Relaxed structures from a DFT study of the reaction Ge-Se + CH3OH → Ge-OCH3 + H-Se of one molecule with one Ge-Se bond in amorphous GeSe

They can include metastable forms, forms that only their symmetry keeps from distorting, and reference structures, such as a clean host or a free molecule. Many lattices were held, and may come from another functional. Learned potentials proposed many of the starting structures, and made any amorphous part.

A cell of the film after the reaction (1 C, 52 Ge, 4 H, 1 O and 52 Se atoms), relaxed in r2SCAN+rVV10:
110
Lattice="14.0335 0.3894 -0.0384 0.3853 14.0946 -0.0545 -0.0326 -0.0548 14.224" pbc="T T T"
Se 0.414 7.555 -0.008
Ge 8.629 1.045 0.11
Se 12.124 5.079 0.247
Ge 0.382 5.236 0.35
Ge 7.238 4.157 0.523
Ge 4.271 7.92 0.964
Ge 4.266 11.835 1.082
Se 8.319 11.956 1.103
Ge 2.941 2.104 1.175
Se 8.837 5.996 1.265
Se 6.658 8.347 1.452
Ge 10.436 11.087 1.825
Ge 6.413 10.723 2.036
Se 4.833 0.644 2.104
Se 8.109 2.32 2.241
Se 0.408 10.41 2.192
Se 12.991 1.638 2.268
Ge 0.679 8.079 2.347
Se 1.359 4.596 2.413
Se 4.958 4.588 2.461
Se 10.436 8.972 2.901
Ge 9.83 4.839 2.999
Ge 3.013 7.739 3.014
Ge 1.338 1.275 3.087
Se 11.403 12.805 3.114
Ge 11.873 3.422 3.359
Se 2.127 13.064 3.396
Ge 5.855 2.472 3.475
Se 3.593 9.926 3.737
Ge 13.5 5.255 3.846
Ge 7.791 7.971 3.759
O 10.628 6.212 3.954
Ge 13.046 11.306 4.08
Ge 3.888 5.818 4.291
Ge 13.464 7.714 4.31
Se 7.207 10.451 4.37
H 7.093 3.561 4.571
Se 8.131 4.662 4.921
Ge 11.658 9.398 5.057
Se 11.233 2.116 5.24
C 10.87 5.995 5.336
Ge 0.765 12.382 5.258
Se 5.693 7.084 5.374
Ge 1.278 1.716 5.507
Ge 5.121 9.505 5.538
Se 7.051 14.086 5.486
H 11.334 5.023 5.555
H 11.531 6.775 5.728
H 9.945 6.068 5.912
Se 0.356 3.985 5.962
Se 1.172 7.502 6.012
Ge 9.327 3.042 6.299
Se 3.42 1.603 6.437
Ge 2.414 5.419 6.405
Se 2.18 11.014 6.592
Ge 9.625 11.267 6.597
Se 13.892 0.563 6.683
Ge 5.729 12.585 7.007
Ge 7.968 1.129 7.089
Se 10.355 13.794 7.055
Se 8.698 7.912 7.196
Se 6.307 4.79 7.957
Ge 4.394 8.94 8.032
Se 10.127 4.276 8.186
Se 13.23 10.736 8.23
Se 7.691 11.467 8.26
Ge 8.36 5.854 8.392
Ge 6.955 9.133 8.457
Ge 2.48 12.318 8.592
Ge 2.778 0.851 8.764
Ge 10.954 11.018 8.76
Ge 3.552 5.926 8.915
Se 5.523 13.993 9.148
Se 0.311 3.385 9.258
Ge 6.988 1.472 9.38
Ge 10.67 13.404 9.429
Se 4.081 10.744 9.632
Se 3.698 3.617 9.883
Ge 0.377 11.755 9.877
Ge 6.066 3.742 10.196
Se 1.423 6.793 10.197
Ge 12.9 14.039 10.203
Se 5.288 7.181 10.634
Ge 8.209 8.755 10.594
Se 10.539 9.527 10.608
Ge 13.509 2.131 10.67
Se 8.677 6.317 10.735
Se 8.571 0.365 10.797
Ge 0.152 4.98 11.052
Se 11.407 3.208 11.378
Ge 3.217 7.864 11.945
Ge 3.401 0.068 12.044
Ge 11.776 5.641 11.983
Se 0.661 10.718 11.995
Ge 6.517 5.545 12.07
Ge 9.531 11.243 12.456
Se 12.064 13.922 12.463
Se 4.765 2.076 12.727
Se 7.743 9.492 12.734
Se 1.574 3.902 12.886
Se 8.579 3.065 12.997
Ge 0.165 1.827 13.098
Se 5.498 12.622 13.145
Se 3.933 6.096 13.654
Ge 11.738 2.38 13.832
Ge 13.432 12.252 13.771
Se 1.696 0.161 14.016
Se 3.613 9.799 13.985
Se 11.466 10.435 13.973
Ge 6.043 0.597 14.12

A cell of the film with the gas or its products, at a minimum along the reaction's path (1 C, 52 Ge, 4 H, 1 O and 52 Se atoms), relaxed in r2SCAN+rVV10:
110
Lattice="14.1155 0.3093 -0.1191 0.3107 13.9028 0.3472 -0.1155 0.3459 13.9422" pbc="T T T"
Se 3.837 12.94 0.3
Ge 13.025 8.355 0.451
Se 10.754 13.866 0.55
Ge 9.671 7.234 0.667
Se 0.608 10.906 0.804
Ge 10.934 2.252 0.893
Se 4.29 5.328 0.924
Se 11.802 6.311 1.029
Se 6.771 0.782 1.097
Se 0.997 7.231 1.395
Ge 5.513 11.573 1.451
Ge 13.329 2.283 1.624
Se 9.533 9.324 1.837
Ge 7.352 3.726 1.927
Se 7.779 6.214 1.905
Ge 3.995 9.673 2.051
Se 0.236 4.029 2.293
Ge 11.83 9.573 2.305
Ge 1.962 13.365 2.345
Ge 1.571 9.347 2.374
Se 3.008 1.611 2.489
Ge 9.757 12.712 2.567
Ge 9.517 2.731 2.747
Se 4.904 7.788 3.227
Se 11.956 11.745 3.245
Ge 6.913 12.87 3.169
Se 13.622 0.85 3.504
Ge 5.61 3.162 3.626
Ge 4.891 0.71 3.813
Se 9.74 0.689 3.929
Se 10.695 4.403 3.909
Se 3.391 11.901 3.938
Se 12.569 8.179 4.257
Se 3.864 4.629 4.384
Se 7.52 10.075 4.632
Ge 2.466 2.692 4.652
Ge 0.586 9.089 4.686
Ge 14.069 2.81 4.968
Se 7.325 3.657 5.212
Ge 5.651 8.683 5.286
Se 14.234 11.392 5.747
Ge 11.475 3.023 5.78
Se 9.153 7.145 5.788
Se 2.056 7.626 5.816
Ge 10.832 9.387 5.82
Ge 7.732 1.1 6.019
Se 3.926 1.273 6.103
Ge 2.404 11.738 6.085
Ge 6.797 6.932 6.661
Ge 4.077 10.011 6.739
Se 0.203 0.659 6.816
Ge 7.701 10.875 6.855
Se 12.198 5.115 7.041
Ge 6.005 4.563 7.093
Se 9.413 12.548 7.116
Se 5.594 11.842 7.311
Se 9.576 2.294 7.423
Se 2.416 4.842 7.681
Ge 10.071 6.031 7.729
Ge 2.76 13.622 7.773
Se 12.149 9.077 7.897
Ge 0.87 6.79 7.964
Ge 8.367 4.27 8.105
Se 6.444 0.711 8.35
Ge 8.352 9.354 8.718
Ge 13.857 1.915 8.915
Se 6.507 7.828 8.911
Ge 10.417 8.008 9.147
Ge 3.405 9.574 9.132
Ge 8.438 13.059 9.296
Se 1.275 10.797 9.4
Ge 12.294 3.93 9.505
Ge 5.47 2.835 9.833
Ge 11.773 12.297 9.822
Ge 1.989 4.151 9.885
Se 1.94 1.826 10.079
Se 2.46 7.626 10.214
Se 13.816 13.699 10.301
Se 7.653 4.226 10.448
Se 14.043 5.453 10.45
Se 8.313 10.973 10.479
Se 4.665 11.029 10.609
Se 10.059 14.129 10.613
Ge 2.548 12.436 11.013
O 12.918 2.634 11.33
Se 3.93 4.676 11.274
Ge 0.826 9.179 11.281
Ge 11.079 7.067 11.37
Se 5.494 0.962 11.455
H 11.034 1.968 11.599
H 12.297 0.701 11.802
H 13.773 2.606 11.816
Ge 12.552 9.094 11.89
C 12.029 1.744 11.976
Se 12.08 11.407 12.125
Ge 8.512 2.905 12.322
Se 8.958 7.891 12.346
Ge 5.729 9.431 12.303
Ge 1.979 10.722 12.873
Ge 8.5 14.218 12.911
H 12.079 1.935 13.042
Se 10.316 4.233 13.155
Se 6.625 3.963 13.522
Ge 4.62 1.563 13.627
Ge 3.272 3.891 13.555
Ge 6.19 6.505 13.66
Se 3.619 9.072 13.657
Ge 0.735 4.182 13.787
Se 6.891 11.042 13.797
Se 0.544 1.646 13.892

A cell of the film with the gas or its products, at a minimum along the reaction's path (1 C, 52 Ge, 4 H, 1 O and 52 Se atoms), relaxed in r2SCAN+rVV10:
110
Lattice="14.1155 0.3093 -0.1191 0.3107 13.9028 0.3472 -0.1155 0.3459 13.9422" pbc="T T T"
Se 3.856 12.841 0.292
Ge 12.991 8.309 0.457
Se 10.703 13.639 0.531
Ge 10.993 2.029 0.723
Ge 9.631 7.157 0.687
Se 0.571 10.853 0.856
Se 4.249 5.286 0.961
Se 11.782 6.249 0.998
Se 6.757 0.701 1.08
Se 0.955 7.17 1.414
Ge 5.524 11.476 1.456
Ge 13.355 2.118 1.563
Ge 7.353 3.568 1.864
Se 7.759 6.087 1.897
Se 9.498 9.214 1.914
Ge 3.976 9.615 2.091
Se 0.227 3.885 2.24
Ge 11.8 9.487 2.333
Ge 1.99 13.31 2.309
Ge 1.55 9.281 2.389
Se 3.031 1.543 2.493
Ge 9.567 2.561 2.593
Ge 9.721 12.597 2.599
Ge 6.906 12.789 3.175
Se 4.936 7.754 3.26
Se 11.917 11.651 3.296
Se 13.621 0.716 3.489
Ge 5.618 3.108 3.616
Ge 4.908 0.66 3.848
Se 10.648 4.307 3.763
Se 9.724 0.602 3.923
Se 3.418 11.816 3.944
Se 12.569 8.123 4.293
Se 3.857 4.56 4.396
Ge 2.454 2.623 4.646
Ge 0.581 9.052 4.691
Se 7.494 10.079 4.679
Ge 14.042 2.674 4.958
Se 7.349 3.651 5.174
Ge 5.633 8.668 5.332
Ge 11.43 2.946 5.623
Se 9.133 7.148 5.774
Se 2.083 7.61 5.796
Ge 10.845 9.382 5.83
Se 14.239 11.34 5.779
Ge 7.737 1.088 5.988
Se 3.901 1.231 6.126
Ge 2.405 11.71 6.075
Ge 6.795 6.913 6.688
Se 12.211 5.137 6.777
Ge 4.07 10.022 6.792
Se 0.131 0.543 6.904
Ge 7.701 10.877 6.901
Ge 6.04 4.522 7.077
Se 9.417 12.555 7.151
Se 9.607 2.256 7.375
Se 5.593 11.839 7.377
Se 2.468 4.886 7.691
Ge 10.091 6.013 7.677
Ge 2.749 13.566 7.788
Ge 0.862 6.793 7.902
Se 12.148 9.092 7.925
Ge 8.403 4.225 8.083
Se 6.463 0.722 8.341
Ge 8.363 9.342 8.745
Ge 13.858 1.93 8.944
Se 6.504 7.827 8.929
Ge 12.302 4.058 9.091
Ge 10.433 7.972 9.152
Ge 3.301 9.697 9.183
Ge 8.469 13.087 9.336
Se 1.188 10.962 9.518
Ge 5.461 2.799 9.802
Ge 1.976 4.193 9.877
Ge 11.827 12.412 9.955
Se 1.934 1.863 10.068
Se 2.35 7.706 10.178
Se 13.966 5.455 10.333
Se 7.663 4.142 10.423
Se 8.299 10.984 10.5
Se 4.614 11.084 10.684
Se 13.667 13.962 10.73
Se 10.071 14.2 10.67
H 11.712 3.47 11.168
Ge 2.538 12.487 11.246
Se 3.886 4.696 11.301
Ge 0.734 9.228 11.291
Se 5.457 0.916 11.425
H 13.349 2.715 11.397
Ge 11.056 7.02 11.397
C 12.41 3.004 11.87
Ge 12.48 9.096 11.901
H 12.291 1.08 12.169
Se 11.957 11.396 12.22
Ge 8.404 2.788 12.337
Ge 5.662 9.376 12.29
O 11.779 1.876 12.446
Se 8.929 7.841 12.362
H 12.633 3.761 12.627
Ge 1.939 10.658 12.932
Ge 8.47 14.098 12.903
Se 10.023 4.201 13.342
Se 6.506 3.892 13.479
Ge 4.603 1.487 13.611
Ge 3.298 3.829 13.572
Ge 6.146 6.449 13.69
Se 3.579 9.003 13.677
Se 0.566 1.461 13.85
Ge 0.788 3.987 13.764
Se 6.89 10.905 13.82

A cell of the film with the gas or its products, at a minimum along the reaction's path (1 C, 52 Ge, 4 H, 1 O and 52 Se atoms), relaxed in r2SCAN+rVV10:
110
Lattice="14.1155 0.3093 -0.1191 0.3107 13.9028 0.3472 -0.1155 0.3459 13.9422" pbc="T T T"
Se 0.52 0.966 0.035
Se 3.791 12.91 0.293
Se 10.932 13.821 0.38
Ge 12.961 8.261 0.462
Ge 9.599 7.125 0.679
Se 0.523 10.859 0.838
Ge 10.98 2.157 0.853
Se 4.179 5.218 0.966
Se 11.747 6.215 1.032
Se 6.733 0.729 1.093
Se 0.935 7.157 1.418
Ge 5.459 11.524 1.445
Ge 13.332 2.124 1.727
Ge 7.297 3.581 1.886
Se 7.699 6.093 1.893
Se 9.46 9.204 1.866
Ge 3.922 9.656 2.106
Se 0.282 3.876 2.237
Ge 11.758 9.482 2.299
Ge 1.93 13.312 2.331
Ge 1.497 9.283 2.369
Ge 9.779 12.662 2.401
Se 2.984 1.53 2.495
Ge 9.493 2.599 2.664
Se 4.912 7.783 3.234
Se 11.898 11.661 3.219
Ge 6.877 12.816 3.152
Se 13.615 0.695 3.622
Ge 5.582 3.088 3.64
Ge 4.87 0.64 3.815
Se 10.627 4.314 3.828
Se 9.696 0.57 3.864
Se 3.415 11.772 3.959
Se 12.508 8.125 4.277
Se 3.832 4.543 4.406
Ge 2.405 2.61 4.651
Ge 0.531 9.043 4.665
Se 7.489 10.066 4.665
Ge 14.035 2.588 5.16
Se 7.309 3.619 5.201
Ge 5.615 8.671 5.316
Ge 11.414 2.918 5.669
Se 2.052 7.591 5.726
Se 9.119 7.139 5.769
Ge 10.807 9.371 5.84
Se 14.19 11.309 5.78
Ge 7.727 1.069 6.024
Se 3.878 1.167 6.086
Ge 2.36 11.668 6.061
Ge 6.769 6.913 6.674
Ge 4.057 10.018 6.792
Se 12.182 5.089 6.874
Ge 7.686 10.864 6.885
Se 0.143 0.601 7.094
Ge 6 4.53 7.085
Se 9.408 12.535 7.166
Se 9.574 2.257 7.419
Se 5.586 11.831 7.371
Se 2.484 4.929 7.687
Ge 10.052 6.014 7.69
Ge 2.703 13.506 7.748
Ge 0.856 6.843 7.872
Se 12.132 9.043 7.918
Ge 8.367 4.234 8.087
Se 6.438 0.714 8.346
Ge 8.337 9.34 8.742
Se 6.486 7.815 8.919
Ge 12.227 4.175 9.243
Ge 10.401 7.967 9.16
Ge 3.293 9.717 9.185
Ge 8.442 13.062 9.337
Ge 13.666 1.969 9.485
Se 1.168 10.978 9.496
Se 2.088 1.912 9.809
Ge 5.505 2.788 9.814
Ge 1.991 4.351 9.889
Ge 11.8 12.292 9.995
Se 2.324 7.737 10.19
Se 13.99 5.596 10.331
Se 7.668 4.159 10.441
Se 8.227 10.973 10.503
Se 10.081 14.16 10.649
Se 4.571 11.129 10.683
Se 13.594 13.752 10.929
H 11.673 2.45 11.136
O 13.766 2.656 11.244
Ge 2.444 12.498 11.227
H 2.041 1.806 11.283
Se 3.893 4.695 11.34
Ge 0.688 9.246 11.279
Se 5.478 0.912 11.443
Ge 11.037 6.972 11.374
C 12.486 2.819 11.786
Ge 12.444 9.04 11.918
H 12.304 3.878 12
Ge 8.427 2.795 12.339
Se 8.903 7.775 12.349
Ge 5.62 9.43 12.282
Se 11.731 11.271 12.262
H 12.39 2.242 12.715
Ge 1.892 10.669 12.922
Ge 8.609 14.105 12.888
Se 10.105 4.186 13.271
Se 6.517 3.888 13.486
Ge 4.604 1.521 13.607
Ge 3.187 3.792 13.569
Ge 0.622 3.841 13.703
Ge 6.065 6.433 13.682
Se 3.544 9.033 13.671
Se 6.834 10.968 13.811

A cell of the film after the reaction (1 C, 52 Ge, 4 H, 1 O and 52 Se atoms), relaxed in r2SCAN+rVV10:
110
Lattice="14.1155 0.3093 -0.1191 0.3107 13.9028 0.3472 -0.1155 0.3459 13.9422" pbc="T T T"
Se 0.14 1.276 0.075
Se 10.995 13.918 0.539
Ge 12.762 8.395 0.593
Ge 9.423 7.271 0.762
Ge 10.877 2.299 0.924
Se 4.176 5.24 0.959
Se 0.267 11.092 0.999
Se 11.557 6.33 1.105
Se 6.643 0.867 1.237
Se 0.787 7.366 1.482
Ge 5.313 11.707 1.617
Ge 13.134 2.377 1.943
Se 7.53 6.286 1.949
Se 9.286 9.383 1.893
Ge 7.048 3.73 2.018
Ge 1.692 13.58 2.133
Ge 3.776 9.809 2.238
Se 2.976 1.571 2.408
Ge 11.557 9.618 2.406
Se 0.313 4.043 2.469
Ge 1.293 9.506 2.475
Ge 9.712 12.822 2.482
Ge 9.317 2.854 2.688
Ge 6.67 13.026 3.325
Se 4.615 7.87 3.378
Se 11.769 11.739 3.403
Se 13.523 0.777 3.671
Ge 5.372 2.886 3.796
Se 9.667 0.804 3.865
Se 10.625 4.424 3.926
Se 2.901 11.942 4.165
Ge 2.043 2.874 4.31
Se 12.221 8.19 4.325
Ge 4.454 13.887 4.271
Se 3.78 4.57 4.51
Ge 0.236 9.074 4.684
Se 7.235 10.069 4.771
Se 7.21 3.621 5.244
Ge 13.865 2.486 5.47
Se 1.613 7.337 5.478
Ge 5.428 8.626 5.482
Ge 11.301 2.997 5.768
Ge 7.648 1.103 5.93
Se 8.992 7.152 5.888
Se 3.598 1.02 6.014
Ge 10.582 9.404 5.969
Se 14.058 11.137 6.127
Ge 2.198 11.61 6.429
Ge 6.645 6.886 6.822
H 3.168 3.9 7
Ge 7.56 10.848 6.983
Se 12.089 5.036 7.104
Ge 3.953 9.976 7.089
Se 13.944 0.628 7.179
Ge 5.957 4.46 7.187
Se 9.299 12.506 7.209
Se 9.53 2.214 7.404
Se 5.44 11.819 7.518
Ge 9.955 6.017 7.798
Ge 1.172 7.659 7.835
Se 2.427 3.034 7.96
Se 11.994 9.006 7.973
Ge 2.608 13.561 8.029
Ge 8.335 4.195 8.116
Se 3.288 6.417 8.063
Se 6.341 0.741 8.309
Ge 8.225 9.358 8.855
Se 6.356 7.877 9.041
Ge 13.551 1.85 9.303
Ge 10.285 7.976 9.269
Ge 8.314 13.095 9.358
Ge 12.322 4.145 9.531
Ge 2.318 4.821 9.515
Ge 3.14 9.765 9.56
Se 0.979 11.006 9.757
O 1.189 1.731 9.864
Ge 5.552 2.798 9.85
Ge 11.772 12.469 10.206
Se 0.114 5.328 10.287
Se 7.763 4.151 10.474
Se 8.086 11.03 10.575
Se 9.931 14.237 10.68
Se 2.369 7.946 10.946
Se 4.472 11.32 10.873
C 1.636 1.949 11.178
H 2.733 1.971 11.155
Se 3.983 4.717 11.307
Se 13.324 14.107 11.289
Ge 2.33 12.629 11.358
Se 5.574 0.944 11.506
Ge 10.938 7.066 11.511
H 1.257 2.906 11.572
Ge 0.554 9.399 11.634
H 1.321 1.146 11.855
Ge 12.285 9.168 12.072
Ge 8.652 2.846 12.33
Se 8.778 7.871 12.415
Se 11.511 11.385 12.415
Ge 5.455 9.595 12.49
Se 10.728 3.913 12.852
Ge 8.633 14.189 12.999
Ge 1.709 10.921 13.156
Ge 3.192 3.872 13.514
Se 6.767 4.003 13.518
Ge 4.653 1.644 13.623
Ge 6.05 6.496 13.653
Ge 0.608 4.087 13.87
Se 3.383 9.24 13.903
Se 6.688 11.108 14.011
Se 3.614 13.423 14.224

A cell of the film with the gas or its products, at a minimum along the reaction's path (1 C, 52 Ge, 4 H, 1 O and 52 Se atoms), relaxed in r2SCAN+rVV10:
110
Lattice="14.0916 0.0484 0.2731 0.0524 14.2498 0.4409 0.2779 0.4466 14.1601" pbc="T T T"
Se 5.894 1.716 0.29
Se 13.284 0.552 0.363
Se 2.736 1.213 0.359
Ge 9.282 5.427 0.562
Ge 0.71 6.378 0.746
Ge 3.243 6.713 0.692
Se 10.692 7.476 0.655
Ge 0.642 2.285 0.81
Ge 7.889 3.074 0.894
Se 8.592 13.282 1.017
Se 1.99 10.677 1.389
Se 11.269 3.306 1.762
Ge 8.668 0.923 1.966
Ge 3.269 8.792 2.183
Ge 4.374 1.291 2.395
Se 3.466 5.097 2.641
Ge 5.853 6.168 2.597
Se 5.519 9.584 2.584
Ge 8.469 11.473 2.663
Ge 13.056 6.512 2.898
Se 4.375 13.049 2.881
Ge 10.814 1.354 3.119
Se 12.756 8.871 3.073
Se 0.565 13.058 3.134
Se 0.45 2.55 3.16
Se 7.239 4.062 3.226
Se 8.864 7.848 3.386
Ge 11.369 4.796 3.577
Ge 13.144 0.594 3.723
Ge 6.496 12.662 3.874
Se 7.254 0.654 3.963
Ge 9.058 5.56 4.047
Se 10.263 12.439 4.168
Se 2.266 8.355 4.421
Se 0.121 5.82 4.734
Ge 5.731 9.1 4.913
Ge 3.125 6.001 5.058
Se 5.669 6.619 5.077
Se 3.006 0.717 5.204
Se 10.191 2.015 5.315
Ge 8.206 9.111 5.345
Ge 12.055 8.814 5.354
Ge 1.262 13.215 5.41
Ge 12.658 3.783 5.478
Ge 10.253 10.542 5.646
Ge 3.612 9.564 6.132
Se 13.809 10.273 6.129
Se 6.186 12.101 6.217
Ge 8.997 14.043 6.182
Ge 8.843 5.599 6.496
Se 13.373 14.382 6.506
Ge 1.545 2.183 6.802
Ge 12.952 6.998 6.944
Ge 2.524 11.706 6.953
Se 11.204 5.124 7.128
Ge 4.306 13.43 7.134
Se 8.665 7.837 7.296
Se 3.571 3.487 7.748
Se 7.063 0.859 7.822
Se 10.543 11.511 7.83
Ge 7.317 4.117 7.936
Se 4.03 8.218 8.021
Ge 1.946 6.793 8.235
Ge 12.837 10.819 8.223
Se 1.453 0.438 8.629
Se 10.69 0.496 8.619
Ge 4.703 0.344 8.889
Ge 1.027 11.209 8.884
Se 13.364 3.588 9.238
Ge 9.353 3.92 9.436
Ge 0.857 8.756 9.427
Se 12.504 8.826 9.524
Ge 8.497 0.621 9.617
Ge 11.317 2.502 9.742
Se 6.469 5.825 9.682
Se 5.035 12.135 9.834
Ge 2.821 3.714 9.962
Ge 0.84 2.146 10.153
Se 10.248 5.966 10.305
Ge 8.632 9.732 10.256
Se 2.525 5.963 10.537
Ge 8.251 7.217 10.766
Se 8.251 2.585 11.244
Se 4.481 2.649 11.348
Ge 0.861 11.897 11.281
Se 8.602 12.985 11.463
Ge 6.412 4.282 11.685
Ge 6.386 12.12 11.73
Ge 1.25 9.478 11.787
Se 12.865 13.005 11.946
Se 11.301 1.915 12.04
Se 6.796 9.801 11.951
Ge 13.458 0.973 12.119
H 12.367 5.217 12.102
Se 10.304 10.02 12.18
H 10.269 5.299 12.263
Se 3.566 9.515 12.325
Se 2.413 13.292 12.374
Ge 11.81 8.025 12.494
C 12.049 4.99 13.123
O 10.598 5.029 13.177
Se 7.754 6.887 13.188
H 12.376 3.992 13.395
Se 1.07 4.683 13.608
Ge 3.509 11.576 13.582
Ge 4.266 3.714 13.734
H 12.448 5.722 13.828
Se 13.989 8.741 13.885
Se 5.607 12.667 13.92
Ge 8.673 9.243 13.987

A cell of the film with the gas or its products, at a minimum along the reaction's path (1 C, 52 Ge, 4 H, 1 O and 52 Se atoms), relaxed in r2SCAN+rVV10:
110
Lattice="14.0916 0.0484 0.2731 0.0524 14.2498 0.4409 0.2779 0.4466 14.1601" pbc="T T T"
Se 5.963 2.029 0.411
Se 13.394 0.549 0.485
Se 2.809 1.299 0.534
Se 10.073 6.497 0.615
Ge 3.201 6.799 0.788
Ge 0.663 6.419 0.897
Ge 0.683 2.299 1.029
Se 8.521 13.519 1.099
Ge 7.88 3.291 1.289
Se 1.911 10.727 1.565
Se 11.322 3.355 1.764
Ge 8.678 1.066 2.143
Ge 3.235 8.86 2.312
Ge 4.47 1.447 2.516
Ge 8.479 11.615 2.653
Se 3.505 5.184 2.75
Ge 5.873 6.333 2.764
Se 5.458 9.696 2.762
Se 4.465 13.215 2.882
Ge 13.05 6.533 3.028
Se 12.545 8.855 3.076
Ge 10.864 1.46 3.199
Se 0.516 13.065 3.269
Se 0.433 2.564 3.369
Se 7.226 4.243 3.512
Se 8.782 7.952 3.463
Ge 11.363 4.828 3.608
Ge 13.126 0.605 3.886
Ge 6.533 12.763 3.937
Se 7.261 0.747 4.129
Ge 9.121 5.711 4.196
Se 10.288 12.489 4.191
Se 2.217 8.376 4.519
Se 14.182 5.934 5.119
Ge 5.662 9.26 5.104
Se 3.018 0.638 5.249
Ge 3.153 6.041 5.168
Se 5.65 6.734 5.24
Se 10.214 2.109 5.414
Ge 11.936 8.843 5.395
Ge 8.155 9.184 5.456
Ge 1.218 13.185 5.55
Ge 12.625 3.857 5.571
Ge 10.191 10.615 5.691
Se 13.724 10.272 6.198
Se 6.15 12.083 6.24
Ge 3.487 9.572 6.273
Ge 9.069 14.119 6.298
Ge 8.899 5.725 6.64
Se 13.359 14.389 6.666
Ge 1.613 2.099 6.871
Ge 12.909 7.111 7.03
Ge 2.439 11.693 7.138
Ge 4.283 13.383 7.221
Se 11.218 5.209 7.288
Se 8.67 7.956 7.434
Se 3.634 3.43 7.796
Ge 7.437 4.013 7.833
Se 7.12 0.65 7.894
Se 10.464 11.53 7.896
Se 3.905 8.201 8.142
Ge 12.736 10.78 8.298
Ge 1.859 6.781 8.439
Se 1.608 0.351 8.733
Se 10.722 0.367 8.883
Se 13.375 3.28 8.975
Ge 0.891 11.162 9.046
Ge 4.782 14.518 9.416
Ge 9.325 3.845 9.511
Se 6.366 5.584 9.495
Ge 0.685 8.723 9.645
Se 12.34 8.817 9.627
Ge 8.479 0.433 9.748
Ge 11.314 2.472 9.817
Se 4.907 12.044 9.917
Ge 2.841 3.676 9.992
Ge 0.856 2.102 10.142
Ge 8.478 9.645 10.5
Se 2.77 5.928 10.629
Se 10.059 5.887 10.558
H 12.939 5.786 10.66
Ge 7.982 7.075 10.727
Se 8.217 2.419 11.256
Ge 0.647 11.931 11.438
Se 4.358 2.533 11.477
H 14.071 4.7 11.513
Ge 6.34 4.105 11.588
C 13.46 5.599 11.608
Se 8.504 12.781 11.613
H 14.122 6.435 11.843
Ge 6.255 11.953 11.818
Ge 0.901 9.492 12.008
Se 6.495 9.612 12.032
Se 12.731 13.178 12.138
Se 11.479 2.317 12.2
Ge 13.507 1.103 12.254
Se 3.243 9.465 12.5
Se 9.981 9.762 12.525
Se 2.297 13.272 12.472
H 12.092 4.602 12.623
Ge 11.495 7.596 12.644
O 12.548 5.468 12.7
Se 7.246 6.588 13.083
Ge 9.261 5.064 13.529
Ge 3.356 11.562 13.703
Ge 4.171 3.858 13.794
Se 1.12 4.692 13.872
Se 13.653 8.548 14.048
Se 5.489 12.608 13.977
Ge 8.321 8.755 14.149

A cell of the film with the gas or its products, at a minimum along the reaction's path (1 C, 52 Ge, 4 H, 1 O and 52 Se atoms), relaxed in r2SCAN+rVV10:
110
Lattice="14.0916 0.0484 0.2731 0.0524 14.2498 0.4409 0.2779 0.4466 14.1601" pbc="T T T"
Se 2.7 1.165 0.3
Se 5.827 1.627 0.3
Se 13.223 0.582 0.385
Ge 0.744 6.396 0.743
Ge 3.282 6.732 0.704
Se 10.741 7.152 0.665
Ge 0.65 2.276 0.815
Ge 9.793 4.816 0.795
Ge 7.647 3.266 0.907
Se 8.662 13.474 0.978
Se 1.982 10.68 1.399
Se 11.688 3.44 1.833
Ge 8.681 1.138 1.904
Ge 3.305 8.821 2.188
Ge 4.278 1.295 2.358
Ge 5.863 6.235 2.635
Se 5.539 9.647 2.602
Ge 8.501 11.613 2.557
Se 3.496 5.129 2.667
Ge 13.146 6.578 2.934
Se 4.35 13.052 2.905
Se 12.799 8.925 3.043
Ge 10.858 1.45 3.084
Se 0.542 13.046 3.143
Se 0.577 2.508 3.185
Se 7.175 4.132 3.307
Se 8.905 7.884 3.37
Ge 13.173 0.623 3.732
Ge 11.474 4.906 3.704
Ge 6.521 12.751 3.81
Se 7.279 0.752 3.905
Ge 9.087 5.589 4.038
Se 10.275 12.521 4.125
Se 2.303 8.378 4.421
Se 0.198 5.865 4.779
Ge 5.758 9.178 4.933
Ge 3.174 6.035 5.078
Se 5.709 6.697 5.108
Se 3.005 0.713 5.227
Se 10.226 2.118 5.277
Ge 12.065 8.856 5.317
Ge 8.24 9.154 5.327
Ge 1.259 13.207 5.418
Ge 12.741 3.821 5.562
Ge 10.279 10.604 5.601
Ge 3.619 9.577 6.145
Se 13.838 10.265 6.146
Ge 9.021 14.131 6.117
Se 6.243 12.164 6.151
Ge 8.911 5.654 6.501
Se 13.365 14.387 6.51
Ge 1.539 2.174 6.813
Ge 12.974 7.066 6.944
Ge 2.534 11.706 6.96
Ge 4.325 13.42 7.119
Se 11.256 5.16 7.173
Se 8.752 7.904 7.285
Se 3.555 3.469 7.757
Ge 7.408 4.08 7.85
Se 10.566 11.547 7.795
Se 7.044 0.779 7.853
Se 4.022 8.226 8.032
Ge 12.845 10.822 8.229
Ge 1.95 6.776 8.257
Se 1.413 0.425 8.633
Se 10.652 0.546 8.575
Ge 1.039 11.197 8.892
Se 13.345 3.583 9.273
Ge 4.765 14.523 9.342
Ge 0.862 8.746 9.438
Ge 9.363 3.968 9.469
Se 6.408 5.752 9.499
Se 12.506 8.829 9.535
Ge 8.491 0.615 9.639
Ge 11.294 2.508 9.774
Se 5.075 12.073 9.847
Ge 2.795 3.681 9.966
Ge 0.806 2.123 10.167
Se 10.164 6.048 10.29
Ge 8.652 9.822 10.356
Ge 8.145 7.259 10.522
Se 2.549 5.937 10.554
Se 8.223 2.599 11.237
Se 4.455 2.575 11.312
Ge 0.868 11.874 11.286
Se 8.607 13.005 11.534
Ge 6.345 4.253 11.567
Ge 1.258 9.463 11.801
Ge 6.392 12.118 11.771
H 12.073 4.848 11.859
Se 11.225 1.776 12.028
Se 12.865 12.955 11.96
Ge 13.42 0.932 12.128
Se 6.85 9.823 12.058
Se 10.368 9.835 12.283
Se 3.574 9.512 12.355
Se 2.414 13.286 12.359
Ge 11.88 7.806 12.467
C 11.934 4.776 12.943
H 8.866 5.925 12.909
Se 7.68 6.816 13.023
H 12.41 3.854 13.291
O 10.556 4.785 13.254
H 12.472 5.607 13.428
Se 1.073 4.694 13.638
Ge 3.502 11.587 13.595
Ge 4.25 3.654 13.691
Se 13.967 8.714 13.877
Se 5.582 12.709 13.938
Ge 8.855 8.967 14.118
